{"formula": "Sc6Co3AsP2", "sg": "C2", "xc": "DFT (r2SCAN)", "mean distance from As to its 9 nearest neighbours [Å]": 2.687, "mean distance from P to its 9 nearest neighbours [Å]": 2.641}
{"formula": "Mg4Hf4Sb3As", "sg": "Amm2", "xc": "DFT (r2SCAN)", "mean distance from As to its 9 nearest neighbours [Å]": 2.951}
{"formula": "Sc4Nb4BiAs3", "sg": "Amm2", "xc": "DFT (r2SCAN)", "mean distance from As to its 9 nearest neighbours [Å]": 2.829}
{"formula": "Ba4La4Sb3As", "sg": "Amm2", "xc": "DFT (r2SCAN)", "mean distance from As to its 9 nearest neighbours [Å]": 3.460}
{"formula": "Mg4Hf4SbAs3", "sg": "Amm2", "xc": "DFT (r2SCAN)", "mean distance from As to its 9 nearest neighbours [Å]": 2.905}